DFT results

Q: What does DD-PBE0 give for N on O's site in amorphous InGaZnO4 (cooled at 3 K/ps) (at an O site originally bonded to Zn at 1.97 Å, In at 2.10 Å, In at 2.27 Å, In at 2.45 Å) (remark: a learned potential made the glass; not checked against measurements, and a related check on crystals missed; one site in one model)?
A: The (+1/−1) thermodynamic transition level below the conduction band edge is 1.23 eV and the (+1/−1) thermodynamic transition level above the valence band edge is 2.27 eV.